When a (101) film of Ag2Cu3 (about 8 Å thick, with Ir for the outermost Ag) is calculated with GGA-PBEsol, the average nearest-neighbor distance is 2.472 Å, the distance between the outermost atomic planes is 7.243 Å and the nearest-neighbour separation between a substitutional atom and the host film is 2.498 Å.

When the (010) monoclinic Al₂Ga₂InP₅ surface (No. 8) (3.9 Å film) is calculated with HSE06, the average nearest-neighbor distance is 2.309 Å, the height difference between the highest and lowest nuclei in the film is 2.553 Å and the minimum interatomic distance is 2.283 Å.

When the (101̄0) hexagonal Cu₂Ti surface (No. 194) (12.5 Å film) is calculated with r²SCAN, the average nearest-neighbor distance is 2.512 Å, the height difference between the highest and lowest nuclei in the film is 11.27 Å and the minimum interatomic distance is 2.344 Å.

We ran HSE06 on the (100) tetragonal MoAl₂O₆ surface (No. 136) (6.7 Å film) and found that its average nearest-neighbor distance is 1.813 Å, its height difference between the highest and lowest nuclei in the film is 6.411 Å and its minimum interatomic distance is 1.739 Å.

When the (010) triclinic Cu₄Pt₇ surface (No. 2) (9.2 Å film) is calculated with r²SCAN, the average nearest-neighbor distance is 2.590 Å, the height difference between the highest and lowest nuclei in the film is 8.237 Å and the minimum interatomic distance is 2.485 Å.

We ran r²SCAN on the (112̄0) rhombohedral AlAuS₂ surface (No. 166) (12.3 Å film) and found that its average nearest-neighbor distance is 2.308 Å, its height difference between the highest and lowest nuclei in the film is 10.87 Å and its minimum interatomic distance is 2.265 Å.

We ran r²SCAN on the (001) tetragonal Sn₆InRh₄ surface (No. 121) (4.8 Å film) and found that its average nearest-neighbor distance is 2.638 Å, its height difference between the highest and lowest nuclei in the film is 4.032 Å and its minimum interatomic distance is 2.573 Å.

We ran r²SCAN on the (0001) hexagonal ZrSc₃ surface (No. 194) (5.1 Å film) and found that its average nearest-neighbor distance is 2.950 Å, its height difference between the highest and lowest nuclei in the film is 2.343 Å and its minimum interatomic distance is 2.950 Å.

When the (100) surface of TaCoNi (I4mm) (4.7 Å film) is calculated with GGA-PBEsol, the average nearest-neighbor distance is 2.460 Å, the height difference between the highest and lowest nuclei in the film is 2.935 Å and the minimum interatomic distance is 2.433 Å.

We ran r²SCAN on the (101̄0) hexagonal Al₃Au₂IrHf₃ surface (No. 189) (17.3 Å film) and found that its average nearest-neighbor distance is 2.617 Å, its height difference between the highest and lowest nuclei in the film is 15.92 Å and its minimum interatomic distance is 2.526 Å.

We ran r²SCAN on the (001) monoclinic In₂AuPd₈ surface (No. 12) (18.1 Å film) and found that its average nearest-neighbor distance is 2.730 Å, its height difference between the highest and lowest nuclei in the film is 17.28 Å and its minimum interatomic distance is 2.700 Å.

We ran r²SCAN on the (110) surface of Zr2Ti2CrN5 (I4mm) (6.6 Å film) (remark: not the ground state) and found that its average nearest-neighbor distance is 2.085 Å, its height difference between the highest and lowest nuclei in the film is 4.681 Å and its minimum interatomic distance is 1.959 Å.